According to DFT (r2SCAN), an In atom (bonded to 6 O; 3.98 Å from the defect) at interstitial H (charge -1; as a hydroxyl; nearest metals In at 2.5 Å, In at 2.5 Å, In at 2.6 Å, In at 2.8 Å and In at 2.8 Å) in amorphous In2O3 (a-In2O3) (remark: not checked against measurements; a learned potential made the glass; it may ionize in a larger cell; metals trap two of the electrons, and in HSE06 such forms are almost never as stable as charge +1; includes a lasting rearrangement of the glass; without the cell's charged background, about 0.2 eV higher per unit of positive charge; with the core hole its sign may differ) has an initial-state ΔBE(In 1s) vs. the In mean in the defect-free film of 0.07 eV and an initial-state In 1s core-level binding energy shift relative to the same atom in the defect-free structure of 0.10 eV.
According to HSE06//r2SCAN+rVV10, the removal of one surface atom as H2O(g) on amorphous Al2O3 with 9.9 HCl nm⁻² adsorbed on the clean surface (1.11 nm² cell) (remark: not checked against measurements; a rebuilt layer, which a real surface needn't reach; an upper bound; one patch of a glass that a learned potential made) has a removal energy at the easiest site found, with any ligands taken from the surface of 0.95 eV.
According to r2SCAN+rVV10, a Si atom (in C3H9Si; bonded to 3 C, and to O of the surface) of reacted SiMe3(NHSiMe3) (split into C3H9Si (on O) and C3H10NSi (on Hf)) on clean (-111) face of HfO2 in the monoclinic phase (coverage 0.76 per nm²) (remark: other products may be lower) has a smallest bonded Si–C distance of 1.85 Å, a maximum Si–C bond length of 1.87 Å, a Si–O bond length to the surface of 1.66 Å and a vertical distance above the highest heavy atom of the adsorbate-free surface of 1.7 Å.
At the harmonic transition-state theory on r2SCAN+rVV10//rev-vdW-DF2 level, the fragmentation of Ti(CH3CH(CH2)CH3)(CH3)Cl2 into Ti(CH3)Cl2 and CH3CH(CH2)CH3 (all adsorbed) on the aluminum-terminated (110) facet of Al3Ti (remark: the same calculation in rev-vdW-DF2 missed its lab check on barriers) shows a 200 °C forward rate constant, log10(k/s⁻¹) of 8.6, a 300 °C forward rate constant, log10(k/s⁻¹) of 9.5 and a 400 °C forward rate constant, log10(k/s⁻¹) of 10.2.
At the r2SCAN+rVV10 level, wurtzite GaN co-doped with Li (12.5% of cation sites) and Si (25% of cation sites) (stress-free, one quasi-random Ga30Si12Li6N48 cell, single domain) shows a clamped-ion term e33^(0) of -0.74 C m⁻², an e33 (internal-strain contribution) of 1.51 C m⁻² and a clamped-ion elastic constant C33 of 488 GPa.
At the LAK on r2SCAN geometries level, an In atom (bonded to 5 O; 3.83 Å from the defect) at an O vacancy (charge +2; the missing O was bonded to 3 In and 1 Ga; nearest metals Ga at 2.1 Å, In at 2.3 Å, In at 2.4 Å, In at 2.8 Å and Zn at 2.9 Å) in a-In–Ga–Zn–O with cation ratio In:Ga:Zn = 3:2:1 (remark: such values missed their lab check, which had only other elements; a learned potential made the glass; includes a lasting rearrangement of the glass) shows a ¹¹⁵In C_Q of -193 MHz.
At the rev-vdW-DF2 level, (CH3)3CN_ads → CH3C(CH2)(CH3)N_ads + H_ads on silicon-terminated tetragonal WSi2(112) (remark: this method missed its lab check) shows a barrier height from the adsorbed reactant to the transition state of 1.68 eV.
According to LAK on r2SCAN geometries, an In atom (bonded to 6 O; 2.77 Å from the defect) (the lower in coupling of 2 such) at interstitial H (charge -1; as a hydroxyl; nearest metals Zn at 2.4 Å, Zn at 2.6 Å, Ga at 2.7 Å, In at 2.8 Å and In at 2.8 Å) in a-In–Ga–Zn–O with cation ratio In:Ga:Zn = 4:2:3 (remark: such values missed their lab check, which had only other elements; a learned potential made the glass; metals trap two of the electrons, and in HSE06 such forms are almost never as stable as charge +1) has a ¹¹⁵In C_Q of -172 MHz.
According to r2SCAN+rVV10, a loss peak (mostly the Si-H stretch of SiH bonded to three Si) in the infrared difference spectrum (after less before, reacting groups only, field normal to the surface, 20 cm-1 line width) of the step SiH3* → SiH* + H2(g) (at two bonded surface atoms (Si-SiH3 and Si-H)) on Si(110) with adsorbed H covering the rest of the surface (1.3 nm² cell) (remark: the product may have lower forms) has a harm. freq. of 2152 cm^-1.
According to HSE06 on r2SCAN+rVV10 geometries, zinc blende Al0.75Sc0.25N with Be on 12.5% of the cation sites and compensating vacancies on 4.17% of the N sites (stress-free, one quasi-random Al30Sc12Be6N46 cell) (remark: not checked against measurements) has an energy difference from the wurtzite phase, E − E_wurtzite of 87.1 meV per formula unit.
At the ωB97M-V/SMD//B3LYP-D4 with no outer waters level, the triply charged cation [Ga(C2H8N2)(H2O)4]³⁺ in water (octahedral, singlet, ligand bound by 2 amine N; ligand, in any protonation state: ethylenediamine) shows a Ga IAO atomic charge of 1.34 e, an intrinsic atomic orbital charge on the ethylenediamine ligand of 0.67 e, a mean q_IAO per H₂O ligand of 0.25 e and a partial charge on the most positive H atom from intrinsic atomic orbital analysis of 0.455 e.
At the r2SCAN on HSE06 geometries level, a Co atom occupying a Ga lattice site in wurtzite gallium(III) nitride (charge -1, spin 3/2, about C3v symmetry, nucleus: Ga with 4 N at 1.91 to 1.96 Å, 3.18 Å from the atom with the most spin, mean of 6 alike) shows a nuclear quadrupole coupling constant (NQCC) of gallium-69 of -12.5 MHz and a N↑ − N↓ in the atom's Voronoi cell of 0.005 electrons.